Simulation summary

When the [TiOCl<sub>3</sub>(H<sub>2</sub>O)<sub>2</sub>]⁻ anion in water (distorted octahedral, singlet) is calculated with ωB97M-V/SMD//B3LYP-D4 with no outer waters, the IAO charge on Ti is 1.14 e, the average Cl ligand charge (IAO) is -0.57 e, the O(oxo) IAO charge is -0.63 e, the mean IAO partial charge on the H₂O ligands is 0.10 e and the q<sub>IAO</sub>(most positive H) is 0.430 e.